Formula; Space group; Functional; Result
Li3OCl; Pm-3m; r²SCAN; volume 11.4 Å³/atom
SrScSi4N7; P63mc; r²SCAN; "shear modulus 132 GPa; Young's modulus 324 GPa"